DFT results

The etch step (*O)2SiF2 + HCl(g) → (*O)SiClF2 + *OH (HCl breaking the Si-O back bond; once the site has reacted with 2 HF) on bare α-quartz SiO₂(0001) closed by siloxane bridges (1.44 nm² slab model) was studied in RPBE//r2SCAN+rVV10 (remark: not checked against measurements), where its E_ads of the reactant (negative if bound) equals 0.07 eV, its energy of reaction (infinitely separated reactants to product) equals 0.47 eV and its net energy change from non-interacting reactants to product at the preferred site among those tested equals 0.09 eV.